cubic Ba16OSe15 in #229 by a learned potential, harmonic, on a structure that the potential relaxed and DFT didn't → lowest optical phonon at Γ (negative if imaginary) by a learned potential -54 cm⁻¹, highest phonon at Γ without the LO shift by a learned potential 177 cm⁻¹, lowest phonon among the waves that double the cell (negative if imaginary) by a learned potential -54 cm⁻¹, most imaginary phonon (negative, or 0 if there is none) by a learned potential -54 cm⁻¹, top of the phonon spectrum by a learned potential 205 cm⁻¹
triclinic GdCuGe24Si32P5H in #1, element: Gd by a learned potential, harmonic, on a structure that the potential relaxed and DFT didn't → lowest optical phonon at Γ (negative if imaginary) by a learned potential 51 cm⁻¹, highest phonon at Γ without the LO shift by a learned potential 1994 cm⁻¹, lowest phonon among the waves that double the cell (negative if imaginary) by a learned potential 43 cm⁻¹, most imaginary phonon (negative, or 0 if there is none) by a learned potential 0 cm⁻¹, top of the phonon spectrum by a learned potential 1995 cm⁻¹, mean phonon frequency by a learned potential 287 cm⁻¹
ZnBeS2 in Pna21 by a learned potential, harmonic, on a structure that the potential relaxed and DFT didn't → lowest optical phonon at Γ (negative if imaginary) by a learned potential 91 cm⁻¹, highest phonon at Γ without the LO shift by a learned potential 588 cm⁻¹, lowest phonon among the waves that double the cell (negative if imaginary) by a learned potential 75 cm⁻¹, most imaginary phonon (negative, or 0 if there is none) by a learned potential 0 cm⁻¹, top of the phonon spectrum by a learned potential 632 cm⁻¹, mean phonon frequency by a learned potential 312 cm⁻¹
orthorhombic GdCuMg14Se16 in #42, element: Cu by a learned potential, harmonic, on a structure that the potential relaxed and DFT didn't → lowest optical phonon at Γ (negative if imaginary) by a learned potential -22 cm⁻¹, highest phonon at Γ without the LO shift by a learned potential 281 cm⁻¹, lowest phonon among the waves that double the cell (negative if imaginary) by a learned potential -22 cm⁻¹, most imaginary phonon (negative, or 0 if there is none) by a learned potential -22 cm⁻¹, top of the phonon spectrum by a learned potential 333 cm⁻¹
monoclinic Na2Lu4Si8PN17 in #8 by a learned potential, harmonic, on a structure that the potential relaxed and DFT didn't → lowest optical phonon at Γ (negative if imaginary) by a learned potential 98 cm⁻¹, highest phonon at Γ without the LO shift by a learned potential 1341 cm⁻¹, lowest phonon among the waves that double the cell (negative if imaginary) by a learned potential 69 cm⁻¹, most imaginary phonon (negative, or 0 if there is none) by a learned potential 0 cm⁻¹, top of the phonon spectrum by a learned potential 1364 cm⁻¹, mean phonon frequency by a learned potential 512 cm⁻¹
Sr7Mg5Cd12SbAs15 in P3m1, element: Mg by a learned potential, harmonic, on a structure that the potential relaxed and DFT didn't → lowest optical phonon at Γ (negative if imaginary) by a learned potential 36 cm⁻¹, highest phonon at Γ without the LO shift by a learned potential 267 cm⁻¹, lowest phonon among the waves that double the cell (negative if imaginary) by a learned potential 24 cm⁻¹, most imaginary phonon (negative, or 0 if there is none) by a learned potential 0 cm⁻¹, top of the phonon spectrum by a learned potential 267 cm⁻¹, mean phonon frequency by a learned potential 133 cm⁻¹
monoclinic Li47TcO23N in #6 by a learned potential, harmonic, on a structure that the potential relaxed and DFT didn't → lowest optical phonon at Γ (negative if imaginary) by a learned potential 37 cm⁻¹, highest phonon at Γ without the LO shift by a learned potential 744 cm⁻¹, lowest phonon among the waves that double the cell (negative if imaginary) by a learned potential -43 cm⁻¹, most imaginary phonon (negative, or 0 if there is none) by a learned potential -43 cm⁻¹, top of the phonon spectrum by a learned potential 752 cm⁻¹
triclinic Ag8InAl6MoF32 in #2 by a learned potential, harmonic, on a structure that the potential relaxed and DFT didn't → lowest optical phonon at Γ (negative if imaginary) by a learned potential 28 cm⁻¹, highest phonon at Γ without the LO shift by a learned potential 725 cm⁻¹, lowest phonon among the waves that double the cell (negative if imaginary) by a learned potential 31 cm⁻¹, most imaginary phonon (negative, or 0 if there is none) by a learned potential 0 cm⁻¹, top of the phonon spectrum by a learned potential 767 cm⁻¹, mean phonon frequency by a learned potential 294 cm⁻¹